DFT results

non-crystalline In-Zn oxide of metal composition In:Zn = 1:1, In atom (bonded to 5 O and 1 H; to 6 O without the defect; 2.00 Å from the defect) at an O vacancy with one H 4.6 Å away (charge -1; as H on metal; the missing O was bonded to 3 In and 1 Zn; the metals nearest to the vacant site are In at 1.7 Å, In at 2.3 Å, In at 2.5 Å, In at 2.5 Å and Zn at 3.5 Å) | HSE06 on r²SCAN geometries (remark: such values missed their lab check, which had only other elements; a learned potential made the glass; it may ionize in a larger cell; metals trap two of the electrons, and in HSE06 such forms are almost never as stable as charge +1) | quadrupole coupling C_Q of ¹¹⁵In 130 MHz
non-crystalline In-Ga oxide of metal composition In:Ga = 2:1, In atom (bonded to 5 O at 2.04 to 2.18 Å), defect-free, melt-quenched sample 7 | r²SCAN with semicore states (remark: such values missed their lab check, which had only other elements; a learned potential made the glass; the sign means little, as η is near 1) | quadrupole coupling C_Q of ¹¹⁵In 206 MHz
non-crystalline In-Zn oxide of metal composition In:Zn = 5:1, In atom (bonded to 5 O at 2.10 to 2.21 Å), defect-free, melt-quenched sample 3 | r²SCAN with semicore states (remark: such values missed their lab check, which had only other elements; a learned potential made the glass) | quadrupole coupling C_Q of ¹¹⁵In 172 MHz
amorphous In-Ga oxide (In:Ga = 3:1), In atom (with a share of the trapped electrons; neighbours O at 2.23, 2.27, 2.32, 2.35 and 2.39 Å; nearest metal In at 2.86 Å; 1.78 Å from the defect) at an O vacancy with one H 3.2 Å away (charge -1; as H on metal; the missing O was bonded to 4 In; the metals nearest to the vacant site are In at 1.8 Å, In at 1.8 Å, In at 2.4 Å, In at 3.8 Å and In at 3.8 Å) | r2SCAN (remark: such values missed their lab check, which had only other elements; a learned potential made the glass; metals trap two of the electrons, and in HSE06 such forms are almost never as stable as charge +1) | quadrupole coupling C_Q of ¹¹⁵In -154 MHz | field-gradient asymmetry η 0.77